When a pair of substitutional copper (replacing ruthenium) and interstitial nitrogen atoms in ruthenium aluminide (Pm3̄m) (CsCl type structure, 108-site supercell, 3.72 Å apart, sharing 1 host neighbour, N beside 2 Al and 4 Ru) is calculated with r2SCAN meta-GGA, the nearest N–Al separation is 1.82 angstrom.